Simulation summary

Calculations on the neutral Rb self-interstitial in rubidium calcium trichloride (R3c, no. 161) (30-atom host supercell, chemical potentials taken from the elemental phases) with HSE06 (remark: doubtful: it includes the strain energy of another functional's geometry) yield a formation energy of 2.49 eV.
With GAM, we obtain for the neutral Te self-interstitial in MgCdZn4Te6 (Pmm2, no. 25) (24-atom host supercell, chemical potentials taken from the elemental phases) (remark: doubtful: it includes the strain energy of another functional's geometry) a formation energy of 2.80 eV.